First-principles data

| crystal | symmetry | method | result |
|---|---|---|---|
| BeCs2H4 | Pnma, orthorhombic | DFT-r2SCAN | calculated band gap 4.78 eV |
| Cd2RaRb2O4 | C2/m, monoclinic | r2SCAN shifted to the HSE06 gap | refractive index at long wavelengths 1.88; electronic permittivity 3.52; refractive index at 589 nm 1.95; birefringence at long wavelengths 0.168; birefringence at 589 nm 0.193; onset of direct absorption at 1 per μm 2.71 eV |
| Bi2TeSeI2 | Pm, monoclinic | r2SCAN+rVV10 | electrons per atom (filled shells, Bi 6s) 2.0; band centre from the valence band top (filled shells, Bi 6s) -10.20 eV; electrons per atom (filled shells, Bi 6p) 2.4; electrons per atom (filled shells, Te 5s) 1.9; band centre from the valence band top (filled shells, Te 5s) -10.09 eV; electrons per atom (filled shells, Te 5p) 4.3 |
| Sr2BaSi3O9 | P-1, triclinic | DFT-r2SCAN | hole mass (along [110]) 1.2 m_e; hole mass (at 5° from [1−10]) 29 m_e |